With PBEsol ΔSCF on r2SCAN+rVV10 geometries, we obtain for an F atom (bonded to Si; one of 2 alike) of intact adsorbed SiF2 on α-cristobalite SiO2(101) surface with 2.4 OSi(CH3)3 and 2.4 OH groups per nm² (coverage 0.61 × 10¹⁴ cm⁻²) (remark: not checked against measurements; one of several forms of this termination; at best metastable, as a reacted form is lower) a core-level F 1s binding-energy shift (relative to F bonded to Si in gaseous SiF2) of -2.62 eV.